* N interstitial near the SiO₂/Si₃N₄ interface, amorphous Si₃N₄ side of interface 1, depth 1.3 Å, bound to 1 N and 1 Si in the +1 charge state, 1 N and 2 Si in the -1 state: HISS (remark: one site in one model; shallow levels aren't counted) equilibrium charge state for EF = E_VBM of a-Si₃N₄ 1 e, stable charge state at the CBM of amorphous Si₃N₄ -1 e
* substitutional nitrogen impurity (N_O) in amorphous In-Ga-Zn-O of composition In:Ga:Zn = 4:1:1, at an O site with original In–O bond lengths of 2.04, 2.09 and 2.12 Å: r²SCAN (remark: a learned potential made the glass; not checked against measurements, and a related check on crystals missed; a single hole may be bound too weakly; one site in one model) effective electron–electron correlation energy U 0.16 eV
* monoclinic zirconium oxide (#14), Ge(Zr)–V(O) complex, charge -1, spin 1/2, on the O site with 3 Zr at a mean 2.09 Å, about C1 symmetry, nucleus: Ge with 2 O at 1.88 to 1.93 Å, part of the defect and with the most spin: DD-PBE0 on HSE06 geometries nuclear quadrupole coupling constant CQ of ⁷³Ge -45.1 MHz, local spin population from Voronoi analysis 0.438 electrons
* the aqueous cleavage of the Si-N bond of Si(NH2)2-NH in the ring Si(NH2)2NH(SiH2NH) (a cluster model of silicon nitride) by HF with H3O⁺, 3 further explicit waters, etchant at 1 mol/L, its parts already together, associative path: ωB97M-V/C-PCM//B3LYP-D4 (remark: this method missed its lab check; ωB97M-V's Si-N barriers are far below those from measured etch rates) Gibbs free energy barrier at 25 °C (largest rise from the reactants or any preceding minimum, including off-path minima) 17.6 kJ/mol
* hexagonal silicon carbide (SiC) (#186), Ga substituting for Si at the C-core basal-plane 90° Shockley partial, 4H polytype, Burgers vector 1/3⟨1-100⟩, line along ⟨11-20⟩, glide plane (0001), core structure: glide set, with the single-period reconstruction, one defect per 12.3 Å of line: r²SCAN (remark: this method missed its lab check in Si) segregation energy to the dislocation with EF at VBM + 0.51 eV, sign chosen so that positive means attraction 0.49 eV, segregation energy to the dislocation with EF at VBM + 2.07 eV, sign chosen so that positive means attraction 0.49 eV
* O vacancy close to the o-Hf₀.₅Zr₀.₅O₂(100)/a-SiO₂ heterointerface, in orthorhombic Hf₀.₅Zr₀.₅O₂, 0.7 Å from interface 1: TASK (remark: one site in one model; a lower state of another sort isn't counted; the same calculation in HSE06 missed its lab check) (+2/+1) charge transition level above the VBM of orthorhombic Hf₀.₅Zr₀.₅O₂ 3.89 eV
* SiI₂(CH₃)₂ + HI → SiI₃CH₃ + CH₄ protolysis transition state in the gas phase, reaction path with spin multiplicity 1: ωB97X-D3(BJ) imaginary frequency magnitude 330 cm⁻¹, r_Si–H (extra reactant–reactant bond) 1.80 Å, Mayer bond order for the additional inter-reactant Si-H bond 0.20, q_Hirshfeld (first reactant fragment) 0.29 e
* rock salt Al0.67Sc0.33N with Zn on 2.08% of the cation sites and Si on 2.08% of the cation sites, stress-free, one quasi-random Al30Sc16SiZnN48 cell: r2SCAN+rVV10 ECN(Al) 5.8, average bond distance of Al to its bonded neighbors 2.067 Å, ECN(Sc) 5.9, average bond distance of Sc to its bonded neighbors 2.162 Å, ECN(Zn) 5.8, average bond distance of Zn to its bonded neighbors 2.165 Å
* sapphire (aluminium oxide), point defect Ni(Al), -1 charge state, S = 1, near-C3 symmetry: HSE net unpaired spin on all aluminum atoms combined 0.00 electrons, net unpaired spin on all nickel atoms combined 1.72 electrons, net unpaired spin on all oxygen atoms combined 0.28 electrons
* bare Al(111) surface, ordered monolayer of the phosphonic acid C18H39O3P (R-PO(OH)2 → RPO3* + H2, R = octadecyl), 4.15 molecules/nm², 2 per cell: r2SCAN+rVV10 on rev-vdW-DF2 geometries (remark: not checked against measurements) work function of the bare surface 4.15 eV
* atomic P on the stepped Rh(211) surface, 1.4 P atoms/nm², most stable site: BEEF-vdW on rescaled rev-vdW-DF2 geometries (remark: the same calculation in rev-vdW-DF2 missed its lab check on pure metals) P chemisorption energy (gas ref. PH₃ − 3/2 H₂, exothermic negative) -2.65 eV
* N dangling bond (backed by three Ga) near the interface of SiO₂ on the polar faces of GaN, 0.9 Å into the GaN from interface 2, the N face, (000-1), of GaN against SiO2, total charge 0, reaction: N-H + H′2 → N-H′ + HH′: r2SCAN+rVV10 + transition-state theory with a kT/h prefactor (remark: one path at one site in one model; not checked against measurements) lg(kf/s⁻¹), ZPE-corrected, at 125 °C -18.1, lg(kf/s⁻¹), ZPE-corrected, at 400 °C -5.2, log10 of the ZPE-corrected reverse rate constant in s⁻¹ at 125 °C -18.1, log10 of the ZPE-corrected reverse rate constant in s⁻¹ at 400 °C -5.2
* O-site C with added H close to the a-Al₂O₃/a-InGaZnO₄ interface, 0.1 Å into the a-InGaZnO₄ from interface 2: r²SCAN (remark: one site in one model; a metastable level in HSE06; the glass itself may hold the carrier; the defect moves or rebonds away from this site; includes a wider rearrangement of the stack; an unsure charge correction; its depth differs with its charge; the same calculation in HSE06 missed its lab check) (+4/+3) charge transition level above the a-InGaZnO₄ VBM 0.30 eV
* reaction Ti(N(CH3)2)3(Cp)* → Ti(cyclo[CCHCHCHCH])(N(CH3)2)3* + H* on Si/Ti-terminated C54-TiSi2(131) (axes a < b < c): harmonic transition-state theory on optB88-vdW//rev-vdW-DF2 (remark: the same calculation in rev-vdW-DF2 missed its lab check on barriers; an adsorbate's ring lies on the surface, and has nearly left its metal; the barrier may be too low, as DFT didn't follow the whole path) log10 of the forward rate constant in s⁻¹ at 200 °C 11.6, log10 of the forward rate constant in s⁻¹ at 300 °C 11.7, log10 of the forward rate constant in s⁻¹ at 400 °C 11.8, log10 of the reverse reaction rate per site in s⁻¹ at unit coverages and 300 °C 7.2
* hexagonal molybdenum monocarbide (MoC) (#187), vacancy-mediated Re diffusion, Mo-site substitutional–vacancy pair, vacancy also on the Mo site: RPBE on r2SCAN geometries (remark: not checked against measurements; a structure wasn't relaxed in its final electronic state; activation energies built on it missed their lab check) energy barrier for migration parallel to [001] 3.17 eV, upper bound on the barrier to 3D long-range migration, Em 3.90 eV, E_saddle,max (solute hops) − E_min (solute–vacancy pair) 3.16 eV
* ordered Hf₀.₅Zr₀.₅O₂ (#7), point defect Ti(Hf), total magnetic moment 0 μB for q = 0 and 1 μB for q = -1: HSE (remark: the host also self-traps holes; such values missed their lab check) emission bandwidth at 0 K for hole capture by a center of charge -1 0.54 eV
* bare Au(111) surface, ordered monolayer of the phosphonic acid C11H25O3P (R-PO(OH)2 → RPO3H* + ½ H2, R = undecyl): r2SCAN+rVV10 on rev-vdW-DF2 geometries (remark: this kind of calculation missed its lab check; without the herringbone reconstruction) packing density with the lowest energy per molecule among 3.43, 3.92 and 4.58 4.58 molecules/nm²
* reactant complex of the gas-phase ligand exchange Rh(EtCp)(chd) + Al(CH3)3 → Rh(CH3)(chd) + Al(EtCp)(CH3)2, singlet; chd: 1,3-cyclohexadiene: r2SCAN-D4//ωB97X-D3(BJ) (remark: not checked against measurements) H − H(separated reactants) at 298 K -24.1 kJ/mol
* gaseous Pt(CO)2(NCMe), name: (acetonitrile)dicarbonylplatinum: binary-encounter-Bethe (BEB) theory on Hartree-Fock orbitals with an ωB97M-V threshold (remark: not checked against measurements) maximum total electron-impact ionization cross section 16.5 Å², electron energy at the peak of the ionisation cross section 86 eV
* reaction TaClBr₄(g) + e⁻ → TaClBr₃⁻(g) + Br(g): CCSD(T)//ωB97X-D3(BJ) (remark: not checked against measurements) 0 K thermochemical limit for the reaction 0.78 eV
* a C dangling bond (backed by three Si) near the interface of Al2O3 on 4H-SiC(0001), 0.9 Å into the 4H-SiC from interface 2, the C face, (000-1), of 4H-SiC against Al2O3, total charge 0, reaction: C-H → bare C + H on a nearby anion: r²SCAN (remark: one path at one site in one model; a higher saddle may be missing; only H's modes are counted, with one too many at the saddle; the same calculation in HSE06 missed its lab check) change in forward barrier height due to zero-point energy, for hydrogen 0.013 eV, zero-point energy correction to the forward activation energy, with deuterium 0.009 eV, change in reverse barrier height due to zero-point energy, H case 0.004 eV, zero-point energy correction to the reverse barrier for deuterium 0.003 eV, ZPE correction to the reaction energy (H) 0.009 eV, ZPE(final state) − ZPE(initial state), D isotope 0.006 eV
* a-In-Zn-O (cation ratio In:Zn = 2:1), O atom (neighbours Zn at 1.98 Å (which has 4 O), In at 2.07 Å (6 O), In at 2.25 Å (6 O)), defect-free, melt-quenched sample 7, broadened by 1 eV, energy scale aligned to the experimental peak of ZnO: LAK with a full core hole on r2SCAN geometries (remark: such values missed their lab check; a learned potential made the glass) photon energy at which the O K-edge absorption cross section first reaches 0.25 Mb 531.11 eV, centroid energy of the O K-edge absorption spectrum between 528 and 548 eV 537.95 eV, oxygen K-edge absorption peak energy (1st of 3 peaks) 532.9 eV, photon energy of O K-edge absorption peak 2 of 3 535.5 eV, energy of the 3rd of 3 absorption maxima at the oxygen K edge 537.1 eV
* pristine Cu₂O(111) after adsorption of 7.3 HCl/nm², lateral cell area of 1.24 nm²: r2SCAN+rVV10 (remark: a rebuilt layer, which a real surface needn't reach) change in vacuum level on surface modification, aligned to the potential in the slab interior 0.23 eV
* polar orthorhombic (Pca21) ZrO2 with Ti on 12.5% of the cation sites, (111) film at -2% biaxial strain, one quasi-random Zr28Ti4O64 cell, uniform polarization reversal with oxygen crossing the cation planes, through Pbcm: HSE06 on r2SCAN+rVV10 geometries (remark: not checked against measurements) polarization reversal barrier 112.2 meV per formula unit